First-principles data

Compound	Symmetry	Method	Calculated E$_g$ [eV]	measured
tetragonal CeO$_4$Th	P4/mmm, #123	HSE06	3.28	-
tetragonal AlAs$_4$CuGeSi	I-4, #82	HSE06	1.25	-
monoclinic sodium tellurite (Na$_2$TeO$_3$)	Cm, #8	GW (G0W0@r2SCAN)	5.05	-
tetragonal GeTe$_4$Tl$_2$Zn	I-42m, #121	HSE06	0.70	-
rhombohedral mercury(II) orthoborate (Hg$_3$(BO$_3$)$_2$)	R-3c, #167	DD-r2SCANH with spin-orbit coupling	5.12	-
alpha-tin monosulfide	Pnma, #62	HSE06	1.34	band gap = 1.09 eV (orthorhombic, 300 K)
orthorhombic CdCs$_2$HgPt	Immm, #71	r²SCAN	0.00	-
2H-LiNbSe$_2$	-	DD-r2SCANH with spin-orbit coupling	1.05	-